Crystal  Case  Functional  Remark  O-Si bond distance [Å]  Surface–adsorbate O–Hf bond length [Å]
silanol-terminated SiO₂ (α-cristobalite, (101) face) with 4.9 single ≡Si–OH sites per nm²  surface O atom (bonded to Si, and to Hf of the adsorbate; 0.4 Å below the adsorbate-free surface's top heavy atom) beside the adsorbed product of the step O-Hf(NEtMe)3* + O3 → O-Hf(NEtMe)2(NMeCHMe-OOOH)* (earlier: Hf(NEtMe)4 binds at O-H and loses NEtMe as HNEtMe), coverage 0.61 per nm²  r2SCAN+rVV10  the product may have lower forms  1.60  2.01